PBE predicts that ordered Sr₀.₅Ca₀.₅H₂ in No. 31 (fixed BaCaH₄ cell) has a calculated Eg of 3.02 eV.
SCAN gives Ga₂NP in No. 115 (-3.6% axial strain along [100] at fixed cross-section) a strain energy Es of 14.51 meV/atom and an axial stress under uniaxial loading (tensile positive) of -9.459 GPa.
r2SCAN+SOC gives Ti₄HfCN₄ in No. 160 a mean density of states in a window of roughly ±0.2 eV centred on EF of 0.370 states/eV per atom.
PW91+U gives cubic perovskite BTO (+1% axial strain along [110] at fixed cross-section) a direction-averaged hole mass mh (harmonic mean) of 1.155 mₑ, a strain energy Es of 0.997 meV/atom and an axial stress under uniaxial loading (tensile positive) of 3.004 GPa.
SCAN gives indium monosulfide in No. 216 a mean density of states in a window of roughly ±0.2 eV centred on EF of 0.567 states/eV per atom and a Fermi velocity averaged over the Fermi surface of 4.751 10⁵ m/s.
r²SCAN predicts that ThNi₂Ge₂ in No. 139 (+0.75% biaxial strain parallel to (001)) has a mean density of states in a window of roughly ±0.2 eV centred on EF of 0.525 states/eV per atom, a strain energy Es of 1.437 meV/atom and an avg. in-plane stress (+ = tension) of 1.733 GPa.
PBE gives ScIn2AlO6 in Cm (+1% uniaxial strain along [100], other dimensions held) an avg. NN distance rNN of 1.961 angstrom, a shortest In nearest-neighbour distance of 2.016 angstrom and a longest In–neighbour distance in the first coordination sphere of 2.316 angstrom.
SCAN predicts that GaAlNSb in No. 25 (remark: doubtful) has a mean density of states in a window of roughly ±0.2 eV centred on EF of 0.284 states/eV per atom.
HSE06 gives KLaZr₂O₆ in No. 25 (fixed KLaTi₂O₆ cell) a calculated minimum direct band gap of 5.221 eV.
PBE predicts that MnFeCo₆ in No. 123 has a formation energy per atom of 0.05 eV atom⁻¹.
PBEsol predicts that CsLaCl₄ in No. 166 (3 GPa) has a cell parameter a of 4.899 angstrom, a unit-cell edge length c of 25.55 angstrom, a mass per unit volume of 3.879 g/cc, an avg. NN distance rNN of 2.861 angstrom, a shortest Cs nearest-neighbour distance of 3.231 angstrom and a longest Cs–neighbour distance in the first coordination sphere of 3.528 angstrom.
LDA predicts that B1 niobium monocarbide (remark: without LO-TO splitting) has a highest phonon wavenumber at q = 0 (without LO–TO splitting) of 543 cm-1. When it is measured, the zone-centre TO phonon is 17 THz (zone-centre optical mode, TO and LO not distinguished).
LDA predicts that CaSnO3 in Pm-3m (on the lattice of CaTiO3) (remark: doubtful) has a direction-averaged hole mass mh (harmonic mean) of 1.073 mₑ.
PBEsol gives Al3P2As in P3m1 a frequency of the lowest Γ-point optical mode (negative values denote imaginary frequencies) of 75.05 cm-1 and a mean high-frequency relative permittivity of 8.678.
PBE predicts that InB₃Sb₄ in No. 25 has a mass per unit volume of 6.000 g/cc, an avg. NN distance rNN of 2.375 angstrom, a cell parameter a of 3.816 angstrom, a lattice parameter b of 8.141 angstrom, a unit-cell edge length c of 5.651 angstrom and a mean bond length between the B site and its 4 nearest neighbours of 2.336 angstrom.
PBEsol predicts that CaTiCl₅ in No. 15 (ε_[001] = +0.75%, uniaxial) has a maximum local spin moment of 0.762 μB, a strain energy Es of 0.141 meV/atom and an axial stress under uniaxial loading (tensile positive) of 0.457 GPa.